gas-phase dissociation PdF(hfac) → PdF + hfac, hfac: hexafluoroacetylacetonato by PBE0-D3(BJ)//ωB97X-D3(BJ) (remark: not checked against measurements) → bond dissociation energy (BDE) at 0 K 2.85 eV
the reaction Si2H6* → 2 SiH3* on Co/Si-terminated CoSi(100) precovered with 1.3 iPr-amd per nm², 1.56 nm² cell, iPr-amd: N,N'-diisopropylacetamidinate by harmonic transition-state theory on rev-vdW-DF2 (remark: this method missed its lab check on clean surfaces' barriers; the barrier may be too high, as the path starts above the reactants' lowest state) → lg(k_rev/s⁻¹) at 300 °C, site-normalised, unit coverages -2.5, log10 of the reactive sticking coefficient at 300 °C, neglecting site blocking by the layer 0.0
zinc-blende ZnSe (F-43m), interstitial Na, in the lowest form on its migration path by HSE (remark: not checked against measurements) → principal value of the isotropic elastic dipole tensor, P, for q = +1 and EF = E_VBM (positive = expansive) 6.6 eV
amorphous InGaZnO4 of low density (5.24 g/cm³), O atom (neighbours Ga at 1.81 Å (which has 4 O), In at 2.06 Å (5 O), In at 2.11 Å (6 O); 2.13 Å from the defect) at an O vacancy (charge +2; the missing O was bonded to 1 In, 1 Ga and 1 Zn; nearest metals Ga at 2.4 Å, In at 2.5 Å, Zn at 2.6 Å, Ga at 2.8 Å and Zn at 3.3 Å) by r²SCAN (remark: such values missed their lab check; a learned potential made the glass) → ¹⁷O quadrupolar coupling constant C_Q 5.27 MHz, quadrupolar asymmetry parameter ηQ 0.18
Si(100)-(2×1) with two F atoms per dimer, one at each end, N atom (in C2H6N; bonded to 2 C, and to Si of the surface) of reacted Ti(NMe2)4 (split into C6H18FN3Ti (with F from the slab, with no bond to the surface) and C2H6N (on Si)), adsorbate coverage of 0.85 per nm² by PBEsol ΔSCF on r2SCAN+rVV10 geometries (remark: not checked against measurements; other products may be lower) → N 1s XPS chemical shift vs. N bonded to 2 C and Ti in gas-phase Ti[N(CH3)2]4 1.30 eV
ZrI4 on aluminum-terminated D0₂₃-structured ZrAl3(110) by detailed balance with unit sticking on r2SCAN+rVV10//rev-vdW-DF2 (remark: the same calculation in rev-vdW-DF2 missed its lab check on binding energies) → log10 of the desorption rate constant in s⁻¹ at 200 °C -12.1, log10 of the desorption rate constant in s⁻¹ at 300 °C -6.9, log10 of the desorption rate constant in s⁻¹ at 400 °C -3.3
α-cristobalite SiO2(101) with 2.4 OSiMe3 and 2.4 OH per nm², C atom (in a molecule with no bond to the surface; bonded to 3 H and N; one of 6 alike) of intact adsorbed ZrCp(NMe2)3, coverage 0.61 per nm² by PBEsol ΔSCF on r2SCAN+rVV10 geometries (remark: not checked against measurements; one of several forms of this termination) → shift in C 1s binding energy from that of C bonded to 3 H and N in tris(dimethylamido)cyclopentadienylzirconium vapour -0.87 eV
pristine Ir(111) slab, band of the Si-H stretch of SiH2 bonded to three Ir (the lower in wavenumber of 2 such; one mode per cell) at the reacting site before the step SiH3* → SiH2* + H* (earlier: SiH4 dissociates at its bond to H), 1.0 nm² supercell by rev-vdW-DF2 (remark: such values missed their lab check in r2SCAN+rVV10; one H had left the Si atom beforehand, which the equation doesn't show) → ν̃_harm 2083 1/cm
SiMe2(NMe2)2 adsorbed on bare Pd(111), coverage 0.95 per nm², intact by r2SCAN+rVV10 → shortest N(adsorbate)-Pd(surface) bond length 2.27 Å, largest change in Si-N bond length on adsorption 0.072 Å, largest change in C-N bond length on adsorption 0.039 Å, largest change in Si-C bond length on adsorption -0.018 Å
amorphous In-Ga-Zn oxide (In:Ga:Zn = 3:2:1), Ga atom (neighbours O at 1.82, 1.88 and 1.94 Å; H at 1.51 Å; nearest metal Zn at 2.76 Å; 1.51 Å from the defect) at an O vacancy holding two H (charge 0; as two H on metals; the missing O was bonded to 1 In and 2 Ga; nearest metals Ga at 2.1 Å, In at 2.1 Å, Ga at 2.4 Å, Ga at 3.2 Å and In at 3.7 Å) by LAK on r2SCAN geometries (remark: such values missed their lab check; a learned potential made the glass) → ⁷¹Ga NMR quadrupolar coupling parameter C_Q -38.0 MHz, quadrupolar asymmetry parameter ηQ 0.73
CH2CH2I on the (0001) surface of ruthenium precovered with 11.8 fluorine atoms per nm², 1.02 nm² surface supercell by optB88-vdW//rev-vdW-DF2 (remark: the same calculation in rev-vdW-DF2 missed its lab check on clean surfaces) → formation energy referenced to gas-phase CH4, HI and H2 1.56 eV
amorphous HfO2 slab bearing 6.7 OH per square nanometer of surface, band of the bend of OH bonded to two Hf (the highest in wavenumber of 5 such; one mode per cell) at the reacting site after the step O-H* + O-HfCl3* → (O)2HfCl2* + HCl (earlier: HfCl4 binds at O-H and loses Cl as HCl), 1.2 nm² supercell by GGA-PBEsol (remark: not checked against measurements; one small patch, and a learned potential made the glass; the product may have lower forms) → IR intensity per cell from the dynamic dipole normal to the surface 41 km/mol
gas-phase formation of BBrI2 and HBr from BBr2I and HI by protonolysis by ωB97M-V//ωB97X-D3(BJ) → molar reaction enthalpy ΔrH at T = 298 K 16.8 kJ/mol, Gibbs free energy of reaction at 100 °C and 1 bar 16.9 kJ/mol, Gibbs free energy of reaction at 200 °C and 1 bar 17.1 kJ/mol, Gibbs free energy of reaction at 300 °C and 1 bar 17.2 kJ/mol, Gibbs free energy of reaction at 400 °C and 1 bar 17.4 kJ/mol
amorphous Ga2O3, O atom (bonded to 3 Ga; 3.38 Å from the defect) at an O vacancy holding one H (charge -1; as H on metal; the missing O was bonded to 3 Ga; nearest metals Ga at 1.7 Å, Ga at 1.7 Å, Ga at 2.0 Å, Ga at 3.3 Å and Ga at 3.3 Å) by LAK on r2SCAN geometries (remark: such values missed their lab check; a learned potential made the glass; metals trap two of the electrons) → ¹⁷O quadrupolar coupling constant C_Q 5.94 MHz
an extra Ir atom in amorphous Y2Si2O7, charge +1, Fermi level at mid-gap, mean over cells' lowest sites by DD-PBE0 on r2SCAN geometries (remark: not checked against measurements; a learned potential made the glass; the glass settled further in some cells) → solution energy relative to a free iridium atom -3.42 eV
chd adsorbed on Rh(111) precovered with 11.9 H per nm², 1.01 nm² cell, chd: 1,3-cyclohexadiene by optB88-vdW//rev-vdW-DF2 (remark: the same calculation in rev-vdW-DF2 missed its lab check on clean surfaces) → energy of adsorption (negative = exothermic) -1.85 eV, change in adsorbate binding energy from the clean surface (positive = weakened, negative = strengthened) 0.45 eV